DFT results

DFT (PBE) predicts that sodium cobalt germanide (Na$_{3}$Co$_{4}$Ge$_{4}$) (I$\bar{4}$3m, no. 217) has a net moment of 0.00 μB/atom.
DFT (PBE) predicts that Al3 As4 B5 N4 (Cm, no. 8) has a calculated band gap of 0.00 eV.
LAK gives Sc5Al2N7 (C2/m) (remark: doubtful: it includes the strain energy of another functional's geometry) an energy of formation of -1.77 eV/atom.
r2SCAN meta-GGA predicts that NbRu3O8 (Cmmm) has a density of states within about 0.4 eV of the Fermi level of 0.501 states/eV per atom.